Simulation summary

| compound | space group | functional | remark | result | measured |
|---|---|---|---|---|---|
| Ga5As2P3 | I-4m2, no. 119 | HSE | - | theoretical smallest direct gap 2.086 eV | GaP0.6As0.4 (alloy, F-43m): smallest direct gap 2.16 eV (polycrystal, 1e+17 carriers per cm³, 300 K, electroreflectance) |
| Sc-Pd-Ga compound Sc3Pd2Ga4 | P-6, no. 174 | GGA-PBEsol | - | volume 16.9 Å³ per atom | - |
| Ta-W-Ti-Mo compound TaW2Ti4Mo2 | C2/m, no. 12 | HSE | doubtful: it includes the strain energy of another functional's geometry | energy of formation -0.02 eV per atom | - |
| Nb2C3 | Cmcm | GGA-PBEsol | - | density of states within about 0.2 eV of the Fermi level 0.327 states/eV per atom | - |